VZrP(001) surface (Pnma, #62), slab thickness = 3.9 Å
functional: r2SCAN
remark: doubtful: it includes the strain energy of another functional's geometry
surface energy: 2.35 J/m^2

ThGeTe(100) surface (I4/mmm, #139), slab thickness = 8.3 Å
functional: r2SCAN
remark: doubtful: the cells may differ in a second way, such as a distortion that only some of them made, so their differences needn't come from the stated change
surface energy: 0.98 J/m^2

Al$_{2}$RhCo(110) surface (P4/mmm, #123), slab thickness = 8.3 Å
functional: r2SCAN+rVV10
remark: doubtful: it includes the strain energy of another functional's geometry
surface energy: 2.43 J/m^2

FeSi-type CoSi(001) surface, slab thickness = 4.4 Å
functional: CHGNet 0.3.0 (machine-learned potential)
surface energy: 1.06 J/m^2

chalcopyrite AlAgTe$_{2}$(110) surface, slab thickness = 13.2 Å
functional: SCAN
remark: doubtful: it includes the strain energy of another functional's geometry
surface energy: 0.32 J/m^2

AlGaInAs$_{3}$(11-20) surface (P3m1, #156), slab thickness = 4.1 Å
functional: MACE-MPA-0+D3(BJ) (machine-learned potential)
surface energy: 0.70 J/m^2

Al$_{5}$As$_{2}$Sb$_{3}$(100) surface (I-4m2, #119), slab thickness = 4.2 Å
functional: LAK
remark: doubtful: it includes the strain energy of another functional's geometry
surface energy: 0.58 J/m^2

MnLiAsO$_{4}$(100) surface (I-4, #82), slab thickness = 12.4 Å
functional: PET-OMat-S (machine-learned potential)
surface energy: 0.57 J/m^2

GeSiO$_{4}$(100) surface (P2$_{1}$, #4), slab thickness = 13.2 Å
functional: PBE
surface energy: 1.39 J/m^2

Al3B2P2As3 (R3m), (11-20) surface, 7.5 Å film
functional: PBEsol
remark: doubtful: it includes the strain energy of another functional's geometry
surface energy: 0.83 J/m^2

NaK$_{2}$Cl$_{3}$(110) surface (I4/mmm, #139), slab thickness = 6.2 Å
functional: PET-OMat-S (machine-learned potential)
surface energy: 0.10 J/m^2

ThCr2Si2-type Co$_{2}$LaP$_{2}$(101) surface, slab thickness = 10.6 Å
functional: PET-OMat-S (machine-learned potential)
surface energy: 1.19 J/m^2

TiP-type ZrAs(11-20) surface (P6$_{3}$/mmc, #194), slab thickness = 5.7 Å
functional: MACE-MPA-0 (machine-learned potential)
surface energy: 1.35 J/m^2

alpha-Zr(0001) surface, slab thickness = 10.2 Å
functional: PET-OMAD-S (machine-learned potential)
surface energy: 1.63 J/m^2
lab value: Zr (α (hcp), P63/mmc): mean surface energy = 1.9 J/m²

Ti (Fm-3m), (001) surface, 12.3 Å film
functional: MEAM (force field)
surface energy: 2.17 J/m^2
lab value: Ti (P63/mmc): mean surface energy = 1.7 J/m²

C11b NbSi$_{2}$(001) surface (I4/mmm, #139), slab thickness = 4.1 Å
functional: PBEsol
remark: doubtful: it includes the strain energy of another functional's geometry
surface energy: 2.16 J/m^2